- H2HgF4 (#12): optB88-vdW VRH shear modulus G 13.24 GPa, Hill Young's modulus EH 35.51 GPa, VRH Poisson's ratio 0.341
- V7Cr (I4/mmm): PBEsol DOS within ~0.2 eV of EF 1.557 states/eV per atom
- ZnPd2Cu (#225), +1.6% biaxial strain in (110), no Poisson relaxation: r²SCAN+SOC DOS within ~0.2 eV of EF 0.170 states/eV per atom, avg. Fermi velocity vF 9.837 10⁵ m/s, strain energy Es 7.897 meV per atom, half-trace of the in-plane stress tensor (compression negative) 5.584 GPa
- Li2TaNbSe6 (R3): r2SCAN hole conductivity effective mass (directional harmonic mean) 2.526 m0, ω_max(Γ) of the simulation cell 303.4 1/cm, E_mix (ref. LiTaSe3 and LiNbSe3, both R3c) -0.370 meV per atom
- Hf2Au2CuZnAl2 (P-4m2): HSE12 calculated band gap 0.00 eV
- In3GaAlP5 (Cm): PBEsol (remark: doubtful) static εr 13.1
- Co4GaSn3 (#47): PBEsol net magnetic moment μ 0.32 μB/atom
- CsRbLi2ZrSe4 (#3): PET-OMAD-S+D3(BJ) (machine-learned potential) VRH shear modulus G 14.66 GPa, Hill Young's modulus EH 36.08 GPa, VRH Poisson's ratio 0.231, longitudinal sound velocity vl (polycrystalline) 3.129 km/s, aggregate shear-wave velocity VS 1.851 km/s, Debye temperature ΘD from the average sound velocity 202.1 K
- Cs2TeCl4I2 (#139), at 4.5 gigapascals: CHGNet 0.3.0 (machine-learned potential) V/N 30.2 A^3/atom
- Mg7S2Se3Te2 (#160): PBEsol V/N 26.9 A^3/atom
- PdAg5 (P2/m): MACE-MPA-0 (machine-learned potential) V/N 17.5 A^3/atom
- InSb-I: PET-MAD-S 1.6+D3(BJ) (machine-learned potential) mean κ_lat (T = 300 K) 16.89 W/m·K, average κL at 300 K (isotopically pure) 17.00 W/m·K; vs expt.: thermal conductivity 0.16 W/(cm K), or 16 W/(m K) (300 K, lattice part, n-type)
- MoSnO4 (#198), under biaxial strain of +1.5% in the (001) plane: PBEsol V/N 16.4 A^3/atom
- Ba2Ag (#139): r²SCAN+D4 calculated band gap 0.00 eV
- MgTi2C (#194): PBEsol heat of formation -0.51 eV atom⁻¹
- HfTi2Ga (#47): PBEsol VRH Poisson's ratio 0.308, longitudinal sound velocity vl (polycrystalline) 4.726 km/s, aggregate shear-wave velocity VS 2.490 km/s, Debye temperature ΘD from the average sound velocity 322.3 K